Calculated properties

At the r²SCAN level, KRhPu2S4 (Cmcm) shows a volume of 23.5 Å³/atom.
At the r2SCAN shifted to the HSE06 gap level, tetragonal CaPaO2N (No. 140) shows a refractive index at long wavelengths of 2.17, an electronic permittivity of 4.72, a refractive index at 589 nm of 2.23, a birefringence at long wavelengths of 0.296, a birefringence at 589 nm of 0.325 and a Abbe number of 28.
According to r²SCAN, NbNiRuIr (Pmmm) has an electrons per atom (filled shells, Ir 5d) of 7.9 and a band centre from the Fermi level (filled shells, Ir 5d) of -3.58 eV.
At the r²SCAN level, tetragonal La2CoPtC (No. 123) shows a bulk modulus of 101 GPa.
According to r²SCAN, triclinic NbON (No. 1) has an electron mass (at 18° from a) of 1.4 m_e, an electron mass (at 27° from [1−1−1]) of 2.0 m_e and an electron mass (at 17° from [01−1]) of 2.4 m_e.
According to r²SCAN, monoclinic AgInGa4 (No. 12) has a nearest neighbours (Ga–Ga) of 2.65 Å, a nearest neighbours (Ag–Ga) of 2.72 Å and a nearest neighbours (In–Ga) of 2.98 Å.
At the r²SCAN level, trigonal PbGaSbO6 (No. 163) shows an electron mass (in the ab plane) of 0.16 m_e and an electron mass (along c) of 0.12 m_e.
At the r²SCAN level, DyIrIn (P-62m) shows a nearest neighbours (Ir–In) of 2.74 Å and a nearest neighbours (Dy–Ir) of 3.00 Å.
At the r2SCAN+U level, 1T-Li2MnO2 shows a Curie Weiss temperature of -114 K.
According to r²SCAN, cubic Ta2VW (No. 225) has a mean Bader basin volume (Ta) of 16.5 Å³, a mean Bader basin volume (V) of 11.9 Å³ and a mean Bader basin volume (W) of 21.4 Å³.
At the r²SCAN level, orthorhombic Ba4NiGa3 (No. 25) shows a mean interband ε2 from 800 to 2500 nm of 22.
According to r²SCAN, orthorhombic Sc2AgAl3 (No. 69) has a nearest neighbours (Ag–Al) of 2.58 Å, a nearest neighbours (Sc–Al) of 3.03 Å and a nearest neighbours (Sc–Ag) of 3.04 Å.
According to r²SCAN, orthorhombic perovskite BaHfS3 has a r2SCAN gap without the coupling of 1.18 eV.
According to r²SCAN, orthorhombic Y4Rh3Ga (No. 25) has a computed band gap of 0.00 eV.
At the r²SCAN level, Na2UO4 (Pbam) shows a mean Bader charge (Na) of 0.89 e, a mean Bader charge (U) of 2.94 e and a mean Bader charge (O) of -1.18 e.
According to r2SCAN+rVV10, CrGeSe3 (R-3) has an electron effective mass of 0.56 m_e.
According to r²SCAN, Ca2AgN (R3m) has a permittivity at 633 nm (ε1) of 5.6 and a permittivity at 633 nm (ε2) of 5.1.
According to r²SCAN, cubic Sc12Co6Sn (No. 204) has a magnetisation of 0.015 T and a spin polarisation at Fermi level of 15 %.
According to r²SCAN, hexagonal ScPtP (No. 187) has a reflectance (450 nm) of 43 %, a reflectance (550 nm) of 42 %, a reflectance (633 nm) of 40 % and a reflectance (650 nm) of 42 %.
According to r²SCAN, MgGaF6 (Fm-3m) has an interband ε2 (3 eV) of 0.10 and an interband ε2 (5 eV) of 0.00.
At the r2SCAN+U level, Fr2UBr6 (Fm-3m) shows a mean Bader basin volume (Fr) of 45.3 Å³, a mean Bader basin volume (U) of 19.9 Å³ and a mean Bader basin volume (Br) of 41.8 Å³.
At the r²SCAN level, tetragonal CmPo2O5Br (No. 139) shows an energy above hull of 0.0 meV/atom, a cohesive energy of 4.38 eV/atom, a density of 9.28 g/cm³, a net moment of 0.00 μB per formula unit and a formation energy with spin-orbit coupling of -1.611 eV/atom.
At the r²SCAN level, CaRuCuSi2 (I-4m2) (remark: metallic, and in good metals electrons carry most of the heat) shows an electronic thermal conductivity by Wiedemann Franz at 300 K of 32 W/(m K), a bulk over shear modulus of 1.81, a longitudinal sound speed of 6.15 km/s, a transverse sound speed of 3.47 km/s, a mean sound speed of 3.86 km/s, a Debye temperature of 453 K and a minimum lattice thermal conductivity of 1.1 W/(m K).
At the r²SCAN level, hexagonal La2PtSi3 (No. 191) shows a mean interband ε2 from 800 to 2500 nm of 17.